DFT results

According to HSE06+D3(BJ), an O dangling bond (backed by one Hf) with Cl in place of the O near the interface of amorphous HfO2 on monolayer WSe2 (d_int = 1.3 Å (in a-HfO₂, from interface #1)) (remark: one site in one model; shallow levels aren't counted) has a q (stable for all EF in the 1L-WSe₂ gap) of 0.00 e. At the r2SCAN+rVV10 level, NMe3 adsorbed on bare θ-TaN(0001), ending in Ta (molecularly adsorbed at 1.12 per nm²) (remark: the surface is metastable, as it has a lower form) shows a d_min(N_ads-Ta_surf) of 2.41 angstrom and a largest change in C–N bond distance upon adsorption of 0.033 angstrom. According to r2SCAN+rVV10, a (110)-cut slab of B1-MgO (Fm-3m) with 12 cationic layers and vacuum on both sides (uncovered surfaces) (remark: not checked against measurements; the k-mesh can miss a band edge) has an ionization energy averaged over both surfaces of 4.86 eV, an electron affinity averaged over both surfaces of 2.19 eV and a computed energy gap (counting any surface states) of 2.67 eV. At the LAK level, B19 MoIr (Pmma) (remark: not checked against measurements) shows an areal ballistic conductance for transport normal to the (001) plane of 0.887 ×10¹⁵ S/m², an areal ballistic conductance for transport normal to the (100) plane of 1.09 ×10¹⁵ S/m², an areal ballistic conductance for transport normal to the (010) plane of 1.12 ×10¹⁵ S/m², an areal ballistic conductance for transport normal to the (110) plane of 1.15 ×10¹⁵ S/m², an areal ballistic conductance for transport normal to the (101) plane of 1.04 ×10¹⁵ S/m² and an areal ballistic conductance for transport normal to the (011) plane of 1.09 ×10¹⁵ S/m². At the r2SCAN level, Al on Hf's site next to F on O's site in HfZrO4 (Pc) (an ordered alloy, in its lowest form at each charge) (remark: not checked against measurements) shows a relaxation volume in charge state 0 of -1.7 Å^3, a biaxial strain coefficient of the formation energy, (001) plane, tensile strain positive, charge state q = 0 of 35 meV/% and a dE_f/dε (uniaxial stress ∥ [100], tensile ε > 0, q = 0) of -26 meV/%. At the r2SCAN with a full core hole level, an O atom (neighbours Ga at 1.78 Å (which has 4 O), Zn at 1.91 Å (4 O), In at 2.08 Å (6 O)) in amorphous oxide with a metal composition of In:Ga:Zn = 1:3:6 (pristine structure from quench run 2, 1 eV line broadening, absolute energy scale set by the measured peak of ZnO) (remark: such values missed their lab check; a learned potential made the glass) shows an O K-edge onset energy (σ = 0.25 Mb) of 532.06 eV, a spectral centroid Ec of the oxygen K-edge absorption in the range 528 to 548 eV of 538.74 eV, an O K-edge XANES peak energy (peak 1 of 2) of 533.8 eV and a position of the 2nd of 2 oxygen K-edge absorption peaks of 541.0 eV. According to ωB97M-V//ωB97X-D3(BJ), the Cl⁻ + Hf(OH)⁺ ion-pair channel of gas-phase HfCl(OH) under electron impact (remark: not checked against measurements; the spin-orbit correction may lower a closed shell slightly too much; spin-contaminated) has a thermochemical threshold Eth(0 K) of 8.04 eV. According to ωB97M(2)//PBE0-D3(BJ), the gas-phase reaction WF2Cl4 → WFCl4 + F has a BDE_298 of 378.1 kJ/mol. At the rev-vdW-DF2 with HSE06 band edges level, nickel at an interstitial site (Niᵢ) in As₂Se₃ (arsenic(III) selenide) (No. 12) (chemical potentials referenced to the elemental phases) (remark: a lower state may be missing; not checked against measurements) shows a midgap formation energy of 0.41 eV and a ground-state defect charge for EF − EV = Eg/2 of 0.00 e. At the HSE06-D3(BJ)//r2SCAN+rVV10 level, the reaction O-H* + Hf(NMe2)4 → O-Hf(NMe2)3* + HNMe2 (Hf(NMe2)4 = tetrakis(dimethylamido)hafnium) on amorphous InGaZnO4 with 6.9 OH per nm² (1.16 nm² cell) (remark: r2SCAN+rVV10 missed its lab check on barriers; a lower path may exist; one patch of a glass that a learned potential made; the slab has a lower form) shows a TS energy relative to separated reactants of -1.96 eV. According to HSE06, wurtzite-type AlN with scandium substituted on 41.7% of the cation sites (zero stress, single Al₂₈Sc₂₀N₄₈ SQS, monodomain state) has an elastic stiffness coefficient c11 (Voigt notation) of 301 GPa, an elastic stiffness coefficient c12 (Voigt notation) of 151 GPa, an elastic stiffness coefficient c13 (Voigt notation) of 139 GPa, an elastic stiffness coefficient c33 (Voigt notation) of 169 GPa and an elastic stiffness coefficient c44 (Voigt notation) of 105 GPa. According to scalar-relativistic LDA, an isolated neutral Co–Y atom pair (lowest electronic state found, head-on collision, vs. center-of-mass energy) (remark: not checked against measurements) has a r_min at 1 eV of 1.482 angstrom, a r_min at 3 eV of 1.442 angstrom, a r_min at 10 eV of 1.345 angstrom, a r_min at 30 eV of 1.197 angstrom, a r_min at 100 eV of 0.989 angstrom and a r_min at 300 eV of 0.793 angstrom.